Calculated properties

cubic GaAs (space group F-43m), Ge_Ga at the Ga core of the perfect 60° dislocation, Burgers vector 1/2⟨110⟩, line along ⟨110⟩, glide plane (111), core structure: glide set, with a 5/7 ring and a single period, one defect per 16.0 Å of line by r2SCAN → nearest-neighbor distance of Ge in bulk, q = +1 2.46 Å, net charge on the germanium atom from Löwdin population analysis, for the bulk defect with total charge +1 0.25 e
cubic BAs (space group F-43m), As-site Ge in the core of the 30° As-core Shockley partial, Burgers vector 1/6⟨112⟩, line along ⟨110⟩, glide plane (111), core structure: glide set, with its core atoms paired along the line, one defect per 13.5 Å of line by r2SCAN → nearest-neighbor distance of Ge in bulk, q = -1 2.07 Å, net charge on the germanium atom from Löwdin population analysis, for the bulk defect with total charge -1 0.41 e
an extra Ge atom in amorphous silicon oxycarbide with 9% C and no H, charge 0, mean over cells' lowest sites by r2SCAN (remark: this method missed its lab check; the glass is a bond-switching model) → separation of the germanium atom from its closest neighbor 1.89 Å